According to DFT-PBEsol, a neutral vacancy on the Hg sublattice (VHg) in β-HgS (space group F-43m) (calculated in a cell of 32 atoms) has an average outward displacement of the defect's nearest neighbors of -0.180 Å and a maximum host-atom displacement of 0.180 Å. At the DFT-PBEsol level, neutral antisite Ga on the Mo sublattice (GaMo) in A15 Mo3Ga (calculated in a cell of 32 atoms) shows an average outward displacement of the defect's nearest neighbors of 0.009 Å and a maximum host-atom displacement of 0.031 Å. According to DFT-PBE, a neutral Ba vacancy in YBCO (YBa2Cu3O7) (26-atom cell) has an average outward displacement of the defect's nearest neighbors of 0.044 Å and a maximum host-atom displacement of 0.201 Å. According to DFT-PBEsol, neutral antisite Sn on the Ge sublattice (SnGe) (site 3 of 9) in rhombohedral SnGe9 (tin germanide) (space group R3m) (calculated in a cell of 30 atoms) has an average outward displacement of the defect's nearest neighbors of 0.129 Å and a maximum host-atom displacement of 0.132 Å. According to DFT-PBE, a neutral vacancy on the Ga sublattice (VGa) (site 1 of 3) in rhombohedral InGa3O6 (indium gallium oxide) (space group R3) (calculated in a cell of 40 atoms) has an average outward displacement of the defect's nearest neighbors of 0.228 Å and a maximum host-atom displacement of 0.387 Å. According to DFT-PBE, a neutral Zr vacancy (site 2 of 3) in Zr10Al6O (space group P-31m) (34-atom cell) has an average outward displacement of the defect's nearest neighbors of -0.123 Å and a maximum host-atom displacement of 0.258 Å. At the DFT-PBEsol level, a neutral C-on-Ge antisite (site 2 of 2) in Si3CGe2 (space group P3m1) (24-atom cell) shows an average outward displacement of the defect's nearest neighbors of -0.324 Å and a maximum host-atom displacement of 0.329 Å. According to DFT-r2SCAN, a neutral vacancy on the Al sublattice (VAl) in rocksalt AlAs (calculated in a cell of 54 atoms) has an average outward displacement of the defect's nearest neighbors of 0.083 Å and a maximum host-atom displacement of 0.083 Å. At the DFT-r2SCAN level, a neutral vacancy on the N sublattice (VN) (site 6 of 6) in monoclinic GaAlB4N6 (space group Cm) (calculated in a cell of 36 atoms) shows an average outward displacement of the defect's nearest neighbors of 0.043 Å and a maximum host-atom displacement of 0.402 Å. At the DFT-PBEsol level, a neutral Se vacancy (next to 1 Hf and 2 Zr) in HfZrSe4 (space group I-4m2) (30-atom cell) shows an average outward displacement of the defect's nearest neighbors of 0.347 Å and a maximum host-atom displacement of 0.400 Å. At the DFT-PBE level, a neutral vacancy on the O sublattice (VO) (site 2 of 8) in triclinic SiO2 (space group P1) (calculated in a cell of 24 atoms) shows an average outward displacement of the defect's nearest neighbors of -0.235 Å and a maximum host-atom displacement of 0.351 Å. According to DFT (LDA), a neutral vacancy on the Ti sublattice (VTi) in tetragonal Y2Ti2GeSi (space group P4mm) (calculated in a cell of 24 atoms) has an average outward displacement of the defect's nearest neighbors of -0.025 Å and a maximum host-atom displacement of 0.126 Å. According to DFT-PBE, a neutral vacancy on the P sublattice (VP) (site 1 of 3) in trigonal Ga2NP (space group P3m1) (calculated in a cell of 36 atoms) has an average outward displacement of the defect's nearest neighbors of -0.281 Å and a maximum host-atom displacement of 0.314 Å. At the PBE+D3(BJ) level, a neutral vacancy on the S sublattice (VS) (site 2 of 5) in monoclinic W4S5Se3 (space group Pm) (calculated in a cell of 24 atoms) shows an average outward displacement of the defect's nearest neighbors of -0.041 Å and a maximum host-atom displacement of 0.047 Å. According to DFT (LDA), neutral antisite Mn on the Ti sublattice (MnTi) in tetragonal Sr2TiMnO6 (strontium titanium manganese oxide) (space group I4/m) (calculated in a cell of 40 atoms) has an average outward displacement of the defect's nearest neighbors of -0.038 Å and a maximum host-atom displacement of 0.169 Å. At the DFT-PBEsol level, a neutral vacancy on the Sn sublattice (VSn) (site 1 of 3) in trigonal Au5CuSn6 intermetallic (space group P-3m1) (calculated in a cell of 36 atoms) shows an average outward displacement of the defect's nearest neighbors of -0.015 Å and a maximum host-atom displacement of 0.094 Å. At the r2SCAN+D3(BJ) level, a neutral vacancy on the Se sublattice (VSe) (site 1 of 2) in trigonal Hf3SSe2Te3 (space group P3m1) (calculated in a cell of 36 atoms) shows an average outward displacement of the defect's nearest neighbors of 0.025 Å and a maximum host-atom displacement of 0.029 Å. At the DFT-r2SCAN level, a neutral Hf vacancy in HfZrTiN3 (space group Imm2) (30-atom cell) shows an average outward displacement of the defect's nearest neighbors of 0.102 Å and a maximum host-atom displacement of 0.182 Å. At the DFT-PBEsol level, a neutral Fe vacancy in FePt2Ni (space group P4/mmm) (32-atom cell) shows an average outward displacement of the defect's nearest neighbors of -0.007 Å and a maximum host-atom displacement of 0.030 Å. At the DFT-PBE level, a neutral vacancy on the Cu sublattice (VCu) (8-fold site) in triclinic Ba2NaAgCu2O4 (space group P-1) (calculated in a cell of 30 atoms) shows an average outward displacement of the defect's nearest neighbors of 0.227 Å and a maximum host-atom displacement of 0.697 Å. According to DFT-PBE, a neutral vacancy on the W sublattice (VW) in trigonal WMoN2 (tungsten molybdenum nitride) (space group P3m1) (calculated in a cell of 36 atoms) has an average outward displacement of the defect's nearest neighbors of 0.057 Å and a maximum host-atom displacement of 0.292 Å. According to DFT-PBEsol, neutral antisite Sb on the In sublattice (SbIn) (site 1 of 4) in trigonal In4Al2As3Sb3 (space group P3m1) (calculated in a cell of 36 atoms) has an average outward displacement of the defect's nearest neighbors of 0.117 Å and a maximum host-atom displacement of 0.132 Å. At the DFT-PBE level, a neutral Cu vacancy in Ni2Cu (space group P-3m1) (27-atom cell) shows an average outward displacement of the defect's nearest neighbors of -0.025 Å and a maximum host-atom displacement of 0.042 Å. At the DFT-PBEsol level, a neutral vacancy on the Se sublattice (VSe) (next to 3 Ga) in tetragonal CuGa5Se8 (copper gallium selenide) (space group P-42m) (calculated in a cell of 28 atoms) shows an average outward displacement of the defect's nearest neighbors of -0.346 Å and a maximum host-atom displacement of 0.698 Å. At the DFT-PBEsol level, a neutral Nb vacancy in TaNbMn4 (space group F-43m) (24-atom cell) shows an average outward displacement of the defect's nearest neighbors of -0.054 Å and a maximum host-atom displacement of 0.142 Å. At the rVV10 level, a neutral Sb vacancy in ScGe2SbTe5 (space group P3m1) (36-atom cell) shows an average outward displacement of the defect's nearest neighbors of -0.093 Å and a maximum host-atom displacement of 0.206 Å. At the DFT-PBEsol level, a neutral vacancy on the Al sublattice (VAl) (site 5 of 6) in orthorhombic Ta2NbWAl12 intermetallic (space group Pmmm) (calculated in a cell of 32 atoms) shows an average outward displacement of the defect's nearest neighbors of -0.037 Å and a maximum host-atom displacement of 0.076 Å. According to DFT-PBEsol, neutral antisite Hf on the Co sublattice (HfCo) in cubic HfCo2 intermetallic (space group Fd-3m) (calculated in a cell of 24 atoms) has an average outward displacement of the defect's nearest neighbors of 0.059 Å and a maximum host-atom displacement of 0.110 Å. At the rev-vdW-DF2 level, neutral antisite W on the Te sublattice (WTe) (next to 3 W) in hexagonal WMoTe4 (tungsten molybdenum telluride) (space group P-6m2) (calculated in a cell of 24 atoms) shows an average outward displacement of the defect's nearest neighbors of -0.268 Å and a maximum host-atom displacement of 0.276 Å. At the DFT-PBEsol level, a neutral O vacancy (next to 2 Al, 1 In and 1 Mn) in MnInAlO4 (space group Imma) (28-atom cell) (remark: not the ground state) shows an average outward displacement of the defect's nearest neighbors of -0.028 Å and a maximum host-atom displacement of 0.728 Å. According to DFT-PBE, neutral antisite Mg on the Zn sublattice (MgZn) in tetragonal MgCd2ZnTe4 (magnesium cadmium zinc telluride) (space group I-4) (calculated in a cell of 32 atoms) has an average outward displacement of the defect's nearest neighbors of 0.100 Å and a maximum host-atom displacement of 0.102 Å. According to DFT-r2SCAN, neutral antisite W on the Ru sublattice (WRu) in trigonal AlWRu intermetallic (space group P3m1) (calculated in a cell of 27 atoms) has an average outward displacement of the defect's nearest neighbors of 0.019 Å and a maximum host-atom displacement of 0.073 Å.